DFT results

At the PBEsol + transition-state theory with r2SCAN vibrations level, rhombohedral Al5Mo (R-3c) (0.2 at.% excess Mo) (remark: the same calculation in r2SCAN missed its lab check on diffusion in compounds; a lower path may exist) shows an activation energy for net-transport (non-tracer) diffusion of Al in the basal plane at 300 °C of 1.01 eV, a log10 of the mass-transport (not tracer) diffusion coefficient of Al in cm²/s at 100 °C in the basal plane of -16.1, a log10 of the mass-transport (not tracer) diffusion coefficient of Al in cm²/s at 300 °C in the basal plane of -11.4 and a log10 of the mass-transport (not tracer) diffusion coefficient of Al in cm²/s at 400 °C in the basal plane of -10.0.

According to r2SCAN + transition-state theory with r2SCAN vibrations, trigonal Cu2Al3 (P-3m1) (stoichiometric crystal) (remark: this method missed its lab check on diffusion in compounds; a lower path may exist) has an activation energy for net-transport (non-tracer) diffusion of Al in the basal plane at 300 °C of 1.30 eV, a log10 of the mass-transport (not tracer) diffusion coefficient of Al in cm²/s at 100 °C in the basal plane of -19.3, a log10 of the mass-transport (not tracer) diffusion coefficient of Al in cm²/s at 300 °C in the basal plane of -13.2, a log10 of the mass-transport (not tracer) diffusion coefficient of Al in cm²/s at 400 °C in the basal plane of -11.5, a pre-exponential factor of the net-transport (non-tracer) diffusion coefficient of Al in the basal plane of 0.02 cm²/s and a V_a of basal-plane D_Al (net-transport diffusivity, not tracer) of 0.94 atomic volumes.

At the r2SCAN + transition-state theory with r2SCAN vibrations level, Cu3Al (Pmmn) (stoichiometric crystal, with the a axis shorter than b) (remark: this method missed its lab check on diffusion in compounds; leaves out a mechanism that could be faster; a lower path may exist) shows an activation energy for net-transport (not tracer) diffusion of Al along the b axis at 300 °C of 2.16 eV, a lg D of Al parallel to b at 100 °C, mass-transport diffusivity rather than tracer diffusivity, D in cm² s⁻¹ of -30.6, a lg D of Al parallel to b at 300 °C, mass-transport diffusivity rather than tracer diffusivity, D in cm² s⁻¹ of -20.4, a lg D of Al parallel to b at 400 °C, mass-transport diffusivity rather than tracer diffusivity, D in cm² s⁻¹ of -17.6, a D_0 of Al for net transport (not tracer), ∥ b of 0.04 cm²/s and an activation volume of the non-tracer, net-transport diffusivity of Al in the [010] direction of 0.89 atomic volumes.

At the PBEsol + transition-state theory with r2SCAN vibrations level, tetragonal Os2Al3 (I4/mmm) (0.2 at.% excess Al) (remark: the same calculation in r2SCAN missed its lab check on diffusion in compounds; a lower path may exist; uses lower magnetic states in which it wasn't relaxed) shows an E_a of Al net-transport diffusivity (not tracer) at 300 °C, ∥ c of 3.55 eV, a log10 of the mass-transport (non-tracer) diffusion coefficient of Al along the c axis in cm²/s at 100 °C of -53.2, a log10 of the mass-transport (non-tracer) diffusion coefficient of Al along the c axis in cm²/s at 300 °C of -36.5 and a log10 of the mass-transport (non-tracer) diffusion coefficient of Al along the c axis in cm²/s at 400 °C of -31.8.

At the RPBE + transition-state theory with r2SCAN vibrations level, orthorhombic HfAl (Cmcm) (0.2 at.% excess Hf) (remark: the same calculation in r2SCAN missed its lab check on diffusion in compounds; a lower path may exist) shows a local Arrhenius slope at 300 °C, as an activation energy, of the net-transport (not tracer) diffusivity of Al in the a direction of 2.46 eV, a log10 of the mass-transport (non-tracer) diffusion coefficient of Al along the a axis in cm²/s at 100 °C of -37.2, a log10 of the mass-transport (non-tracer) diffusion coefficient of Al along the a axis in cm²/s at 300 °C of -25.6 and a log10 of the mass-transport (non-tracer) diffusion coefficient of Al along the a axis in cm²/s at 400 °C of -22.4.

At the PBEsol + transition-state theory with r2SCAN vibrations level, CuAl (C2/m) (0.2 at.% excess Cu, cell with β = 125°) (remark: the same calculation in r2SCAN missed its lab check on diffusion in compounds; leaves out a mechanism that could be faster; a lower path may exist) shows an activation energy for net-transport (not tracer) diffusion of Al along the b axis at 300 °C of 1.53 eV, a lg D of Al parallel to b at 100 °C, mass-transport diffusivity rather than tracer diffusivity, D in cm² s⁻¹ of -23.3, a lg D of Al parallel to b at 300 °C, mass-transport diffusivity rather than tracer diffusivity, D in cm² s⁻¹ of -16.1 and a lg D of Al parallel to b at 400 °C, mass-transport diffusivity rather than tracer diffusivity, D in cm² s⁻¹ of -14.1.

At the RPBE + transition-state theory with r2SCAN vibrations level, cubic OsAl (Pm-3m) (0.2 at.% excess Al) (remark: the same calculation in r2SCAN missed its lab check on diffusion in compounds; uses lower magnetic states in which it wasn't relaxed; a lower path may exist) shows an E_a of the net-transport (non-tracer) diffusivity of Al at 300 °C of 3.31 eV, a log10 of the mass-transport (non-tracer) diffusion coefficient of Al in cm²/s at 100 °C of -48.8, a log10 of the mass-transport (non-tracer) diffusion coefficient of Al in cm²/s at 300 °C of -33.2 and a log10 of the mass-transport (non-tracer) diffusion coefficient of Al in cm²/s at 400 °C of -28.9.

At the r2SCAN + transition-state theory with r2SCAN vibrations level, cubic Al2Sc (Fd-3m) (stoichiometric crystal) (remark: this method missed its lab check on diffusion in compounds; a lower path may exist) shows an E_a of the net-transport (non-tracer) diffusivity of Al at 300 °C of 2.23 eV, a log10 of the mass-transport (non-tracer) diffusion coefficient of Al in cm²/s at 100 °C of -31.3, a log10 of the mass-transport (non-tracer) diffusion coefficient of Al in cm²/s at 300 °C of -20.8, a log10 of the mass-transport (non-tracer) diffusion coefficient of Al in cm²/s at 400 °C of -17.9, a pre-exponential factor of the net-transport (not tracer) diffusion coefficient of Al of 0.07 cm²/s and an activation volume for net-transport (non-tracer) diffusion of Al of 0.66 atomic volumes.

According to r2SCAN + transition-state theory with r2SCAN vibrations, tetragonal Al3Zr (I4/mmm) (0.2 at.% excess Al, D023 structure) (remark: this method missed its lab check on diffusion in compounds; a lower path may exist) has an E_a of Al net-transport diffusivity (not tracer) at 300 °C, ∥ c of 3.16 eV, a log10 of the mass-transport (non-tracer) diffusion coefficient of Al along the c axis in cm²/s at 100 °C of -43.0, a log10 of the mass-transport (non-tracer) diffusion coefficient of Al along the c axis in cm²/s at 300 °C of -28.1, a log10 of the mass-transport (non-tracer) diffusion coefficient of Al along the c axis in cm²/s at 400 °C of -24.0, a pre-exponential factor of the net-transport (non-tracer) diffusion coefficient of Al along the c axis of 0.5 cm²/s and a c-axis diffusion activation volume of Al for net transport, not tracer diffusion of 0.54 atomic volumes.

At the PBEsol + transition-state theory with r2SCAN vibrations level, hexagonal Zr4Al3 (P6/mmm) (0.2 at.% excess Al) (remark: the same calculation in r2SCAN missed its lab check on diffusion in compounds; leaves out a mechanism that could be faster; a lower path may exist) shows an activation energy for net-transport (non-tracer) diffusion of Al in the basal plane at 300 °C of 3.52 eV, a log10 of the mass-transport (not tracer) diffusion coefficient of Al in cm²/s at 100 °C in the basal plane of -48.7, a log10 of the mass-transport (not tracer) diffusion coefficient of Al in cm²/s at 300 °C in the basal plane of -32.2 and a log10 of the mass-transport (not tracer) diffusion coefficient of Al in cm²/s at 400 °C in the basal plane of -27.6.

According to PBEsol + transition-state theory with r2SCAN vibrations, cubic Mo3Al (Pm-3n) (0.2 at.% excess Mo) (remark: the same calculation in r2SCAN missed its lab check on diffusion in compounds; a lower path may exist) has an E_a of the net-transport (non-tracer) diffusivity of Al at 300 °C of 5.94 eV, a log10 of the mass-transport (non-tracer) diffusion coefficient of Al in cm²/s at 100 °C of -81.6, a log10 of the mass-transport (non-tracer) diffusion coefficient of Al in cm²/s at 300 °C of -53.8 and a log10 of the mass-transport (non-tracer) diffusion coefficient of Al in cm²/s at 400 °C of -46.0.

According to PBEsol + transition-state theory with r2SCAN vibrations, Al3Lu (Pm-3m) (0.2 at.% excess Al) (remark: the same calculation in r2SCAN missed its lab check on diffusion in compounds; a lower path may exist) has an E_a of the net-transport (non-tracer) diffusivity of Al at 300 °C of 1.80 eV, a log10 of the mass-transport (non-tracer) diffusion coefficient of Al in cm²/s at 100 °C of -25.5, a log10 of the mass-transport (non-tracer) diffusion coefficient of Al in cm²/s at 300 °C of -16.9 and a log10 of the mass-transport (non-tracer) diffusion coefficient of Al in cm²/s at 400 °C of -14.6.

According to r2SCAN + transition-state theory with r2SCAN vibrations, cubic Zr3Al (Pm-3m) (stoichiometric crystal) (remark: this method missed its lab check on diffusion in compounds; leaves out a mechanism that could be faster; a lower path may exist) has an E_a of the net-transport (non-tracer) diffusivity of Al at 300 °C of 3.94 eV, a log10 of the mass-transport (non-tracer) diffusion coefficient of Al in cm²/s at 100 °C of -52.0, a log10 of the mass-transport (non-tracer) diffusion coefficient of Al in cm²/s at 300 °C of -33.4, a log10 of the mass-transport (non-tracer) diffusion coefficient of Al in cm²/s at 400 °C of -28.2, a pre-exponential factor of the net-transport (not tracer) diffusion coefficient of Al of 20 cm²/s and an activation volume for net-transport (non-tracer) diffusion of Al of 0.64 atomic volumes.

At the RPBE + transition-state theory with r2SCAN vibrations level, hexagonal Al3Y (P6_3/mmc) (0.2 at.% excess Y) (remark: the same calculation in r2SCAN missed its lab check on diffusion in compounds; a lower path may exist) shows an E_a of Al net-transport diffusivity (not tracer) at 300 °C, ∥ c of 1.48 eV, a log10 of the mass-transport (non-tracer) diffusion coefficient of Al along the c axis in cm²/s at 100 °C of -22.5, a log10 of the mass-transport (non-tracer) diffusion coefficient of Al along the c axis in cm²/s at 300 °C of -15.8 and a log10 of the mass-transport (non-tracer) diffusion coefficient of Al along the c axis in cm²/s at 400 °C of -13.8.

According to RPBE + transition-state theory with r2SCAN vibrations, orthorhombic ZrAl (Cmcm) (0.2 at.% excess Zr) (remark: the same calculation in r2SCAN missed its lab check on diffusion in compounds; a lower path may exist) has a local Arrhenius slope at 300 °C, as an activation energy, of the net-transport (not tracer) diffusivity of Al in the a direction of 2.67 eV, a log10 of the mass-transport (non-tracer) diffusion coefficient of Al along the a axis in cm²/s at 100 °C of -39.5, a log10 of the mass-transport (non-tracer) diffusion coefficient of Al along the a axis in cm²/s at 300 °C of -27.0 and a log10 of the mass-transport (non-tracer) diffusion coefficient of Al along the a axis in cm²/s at 400 °C of -23.5.

According to RPBE + transition-state theory with r2SCAN vibrations, tetragonal Al3V (I4/mmm) (0.2 at.% excess V, D022 structure) (remark: the same calculation in r2SCAN missed its lab check on diffusion in compounds; a lower path may exist) has an E_a of Al net-transport diffusivity (not tracer) at 300 °C, ∥ c of 2.41 eV, a log10 of the mass-transport (non-tracer) diffusion coefficient of Al along the c axis in cm²/s at 100 °C of -33.9, a log10 of the mass-transport (non-tracer) diffusion coefficient of Al along the c axis in cm²/s at 300 °C of -22.6 and a log10 of the mass-transport (non-tracer) diffusion coefficient of Al along the c axis in cm²/s at 400 °C of -19.5.

At the RPBE + transition-state theory with r2SCAN vibrations level, tetragonal Al3Ti (I4/mmm) (0.2 at.% excess Ti, D022 structure) (remark: the same calculation in r2SCAN missed its lab check on diffusion in compounds) shows an activation energy for net-transport (non-tracer) diffusion of Al in the basal plane at 300 °C of 2.59 eV, a log10 of the mass-transport (not tracer) diffusion coefficient of Al in cm²/s at 100 °C in the basal plane of -36.6, a log10 of the mass-transport (not tracer) diffusion coefficient of Al in cm²/s at 300 °C in the basal plane of -24.4 and a log10 of the mass-transport (not tracer) diffusion coefficient of Al in cm²/s at 400 °C in the basal plane of -21.0.

At the PBEsol + transition-state theory with r2SCAN vibrations level, trigonal Pt2Al3 (P-3m1) (stoichiometric crystal) (remark: the same calculation in r2SCAN missed its lab check on diffusion in compounds; a lower path may exist) shows an activation energy for net-transport (non-tracer) diffusion of Al in the basal plane at 300 °C of 2.24 eV, a log10 of the mass-transport (not tracer) diffusion coefficient of Al in cm²/s at 100 °C in the basal plane of -31.4, a log10 of the mass-transport (not tracer) diffusion coefficient of Al in cm²/s at 300 °C in the basal plane of -20.8 and a log10 of the mass-transport (not tracer) diffusion coefficient of Al in cm²/s at 400 °C in the basal plane of -17.9.

According to RPBE + transition-state theory with r2SCAN vibrations, cubic RhAl (Pm-3m) (stoichiometric crystal) (remark: the same calculation in r2SCAN missed its lab check on diffusion in compounds; a lower path may exist) has an E_a of the net-transport (non-tracer) diffusivity of Al at 300 °C of 2.70 eV, a log10 of the mass-transport (non-tracer) diffusion coefficient of Al in cm²/s at 100 °C of -38.9, a log10 of the mass-transport (non-tracer) diffusion coefficient of Al in cm²/s at 300 °C of -26.2 and a log10 of the mass-transport (non-tracer) diffusion coefficient of Al in cm²/s at 400 °C of -22.6.

At the RPBE + transition-state theory with r2SCAN vibrations level, trigonal Ni2Al3 (P-3m1) (0.2 at.% excess Al) (remark: the same calculation in r2SCAN missed its lab check on diffusion in compounds; leaves out a mechanism that could be faster; a lower path may exist) shows an activation energy for net-transport (non-tracer) diffusion of Al in the basal plane at 300 °C of 2.23 eV, a log10 of the mass-transport (not tracer) diffusion coefficient of Al in cm²/s at 100 °C in the basal plane of -35.6, a log10 of the mass-transport (not tracer) diffusion coefficient of Al in cm²/s at 300 °C in the basal plane of -25.1 and a log10 of the mass-transport (not tracer) diffusion coefficient of Al in cm²/s at 400 °C in the basal plane of -22.1.

According to PBEsol + transition-state theory with r2SCAN vibrations, orthorhombic Al3Ni (Pnma) (0.2 at.% excess Al) (remark: the same calculation in r2SCAN missed its lab check on diffusion in compounds; leaves out a mechanism that could be faster; a lower path may exist) has an E_a of Al net-transport diffusivity (not tracer) at 300 °C, ∥ c of 2.29 eV, a log10 of the mass-transport (non-tracer) diffusion coefficient of Al along the c axis in cm²/s at 100 °C of -30.9, a log10 of the mass-transport (non-tracer) diffusion coefficient of Al along the c axis in cm²/s at 300 °C of -20.2 and a log10 of the mass-transport (non-tracer) diffusion coefficient of Al along the c axis in cm²/s at 400 °C of -17.2.

At the r2SCAN + transition-state theory with r2SCAN vibrations level, AuAl (P21/m) (0.2 at.% excess Au, cell with β = 92°) (remark: this method missed its lab check on diffusion in compounds; a lower path may exist) shows an activation energy for net-transport (not tracer) diffusion of Al along the b axis at 300 °C of 0.93 eV, a lg D of Al parallel to b at 100 °C, mass-transport diffusivity rather than tracer diffusivity, D in cm² s⁻¹ of -15.5, a lg D of Al parallel to b at 300 °C, mass-transport diffusivity rather than tracer diffusivity, D in cm² s⁻¹ of -11.2, a lg D of Al parallel to b at 400 °C, mass-transport diffusivity rather than tracer diffusivity, D in cm² s⁻¹ of -10.0, a D_0 of Al for net transport (not tracer), ∥ b of 0.001 cm²/s and an activation volume of the non-tracer, net-transport diffusivity of Al in the [010] direction of 0.71 atomic volumes.

According to PBEsol + transition-state theory with r2SCAN vibrations, tetragonal Al3Ta (I4/mmm) (0.2 at.% excess Al, D022 structure) (remark: the same calculation in r2SCAN missed its lab check on diffusion in compounds; a lower path may exist) has an E_a of Al net-transport diffusivity (not tracer) at 300 °C, ∥ c of 3.29 eV, a log10 of the mass-transport (non-tracer) diffusion coefficient of Al along the c axis in cm²/s at 100 °C of -44.5, a log10 of the mass-transport (non-tracer) diffusion coefficient of Al along the c axis in cm²/s at 300 °C of -29.0 and a log10 of the mass-transport (non-tracer) diffusion coefficient of Al along the c axis in cm²/s at 400 °C of -24.7.

At the PBEsol + transition-state theory with r2SCAN vibrations level, cubic Al2Lu (Fd-3m) (0.2 at.% excess Al) (remark: the same calculation in r2SCAN missed its lab check on diffusion in compounds; a lower path may exist) shows an E_a of the net-transport (non-tracer) diffusivity of Al at 300 °C of 2.79 eV, a log10 of the mass-transport (non-tracer) diffusion coefficient of Al in cm²/s at 100 °C of -36.7, a log10 of the mass-transport (non-tracer) diffusion coefficient of Al in cm²/s at 300 °C of -24.4 and a log10 of the mass-transport (non-tracer) diffusion coefficient of Al in cm²/s at 400 °C of -20.8.